Task: estimate the HSE06 hybrid DFT result for a P atom on the Si dangling-bond site, back-bonded to two Si and one O, near the HfSiO4/Si(001) interface (0.7 Å deep in Si, interface 1, top HfSiO4/Si(001) interface) (remark: one site in one model; shallow levels aren't counted).
Answer: stable charge across the gap of Si 0.00 e

Q: What does HSE06 hybrid DFT give for the Si dangling bond backed by N_2O, with added H, in the interface region of Si2N2O on a Si(001) substrate (3.4 Å into the a-Si2N2O from interface 2) (remark: one site in one model; shallow levels aren't counted; a lower structure may be missing; a form with H as a separate proton is probably lower)?
A: The stable charge across the gap of Si is 0.00 e.

Task: estimate the r2SCAN meta-GGA result for a V_O–2F complex near the Si4O5N2/Si(001) interface (4.7 Å into the a-Si4O5N2 from interface 1) (remark: one site in one model; shallow levels aren't counted; its depth differs with its charge).
Answer: stable charge across the gap of Si 0.00 e

Task: estimate the HSE06 hybrid DFT result for the Si₂N dangling-bond center near the Si(001)–Si3N4 interface after H addition (3.3 Å into the a-Si3N4 from interface 2) (remark: one site in one model; shallow levels aren't counted; a lower structure may be missing).
Answer: stable charge across the gap of Si 0.00 e

Task: estimate the HISS result for an O dangling bond (backed by one Si) with added F near the interface of SiO2 on Si(001) (model 3) (5.4 Å into the a-SiO2 from interface 1) (remark: one site in one model; shallow levels aren't counted; a lower structure may be missing; the passivant doesn't stay bonded at the defect; the defect moves or rebonds away from this site).
Answer: stable charge across the gap of Si -1 e

Task: estimate the TASK result for Hf on Si's site near the interface of HfO2 on Si(001) (2.7 Å into the Si from interface 2, the lower (001) face of Si against HfO2, at a site bonded to 4 Si) (remark: one site in one model; shallow levels aren't counted).
Answer: stable charge across the gap of Si 0.00 e